Simulation summary

Crystal & Symmetry & Case & Method & Remark & Result \\
\hline
Cu1 Ir4 Ni1 & #156 & - & PBEsol & - & average volume per atom 13.3 Å³ per atom \\
Fe1 Pt5 & #65 & nonmagnetic calculation & PBEsol & - & calculated electronic band gap 0.00 eV \\
Ga4Se3S & P63mc & at 6 GPa & r2SCAN+D3(BJ) & - & hole effective mass (harmonic mean over directions) 0.290 m0 \\
Pt2 S2 Se4 Ta1 & #156 & - & rev-vdW-DF2 & - & electronic density of states near the Fermi level (within about 0.2 eV) 0.290 states/eV per atom \\
Ga2 Pb1 & #139 & - & HSE06 & - & calculated electronic band gap 0.00 eV \\
Ca1 Ge2 Mg2 & #139 & - & PBEsol & - & minimum optical phonon frequency ω$_{min}$ at the Γ point (imaginary modes negative) 82.95 cm-1 \\
Ag1 Cs2 H6 Sc1 & #225 & - & HSE06 & - & mass per unit volume 4.213 g cm⁻³; nearest-neighbor distance averaged over all atoms 2.291 angstrom; a-axis lattice constant 8.748 angstrom; H-site bond distance averaged over the first neighbor shell 2.058 angstrom \\
Bi4 S1 Sc5 & #139 & in the unit cell of Sc$_5$Sb$_4$S & HLE17 & - & electronic density of states near the Fermi level (within about 0.2 eV) 0.325 states/eV per atom \\
Al5 Co4 Mo1 & #123 & - & optPBE-vdW & - & electronic density of states near the Fermi level (within about 0.2 eV) 0.680 states/eV per atom \\
MoAu5 & P2/m & - & PBEsol & - & polycrystalline transverse sound velocity 1.462 km/s; Debye characteristic temperature from elastic data 192.1 K \\
Cd1 Mg1 Zr1 & #129 & - & r2SCAN & - & electronic density of states near the Fermi level (within about 0.2 eV) 0.551 states/eV per atom; Hill-averaged shear modulus G$_H$ 36.94 GPa; Hill-averaged Young's modulus 93.42 GPa; second-order elastic constant C$_{11}$ 121.4 GPa; second-order elastic constant C$_{12}$ 25.29 GPa; second-order elastic constant C$_{13}$ 54.64 GPa \\
Ge2 H2 S3 & #148 & pressure: 4.5 GPa & RS-DDH & - & calculated electronic band gap 3.21 eV \\
α-nitrogen & #205 & pressure: 1 GPa & rev-vdW-DF2 & doubtful: the pseudopotential, basis or grid may have caused an error & hole effective mass (harmonic mean over directions) 6.787 m0 \\
Ge1 Mn4 Si3 Sr2 & #38 & pressure: 8 GPa & r2SCAN & doubtful: the cells may be in different spin or electronic states, so their differences needn't come from the stated change & net magnetic moment μ 0.92 Bohr magnetons per atom \\
X2-Y2SiO5 & C2/c & +1% biaxial strain in the (010) plane & PET-MAD-S 1.6 (machine-learned potential) & - & strain energy 2.131 meV atom⁻¹; ⟨σ$_∥$⟩ (tension positive) 2.482 GPa \\
S3 Sb4 Se3 & - & 2D slab, isotropic in-plane strain of +1% & PBEsol & - & hole effective mass (harmonic mean over directions) 0.378 m0; strain energy 0.792 meV atom⁻¹; mean in-plane 2D stress (positive = tensile) 0.377 N/m \\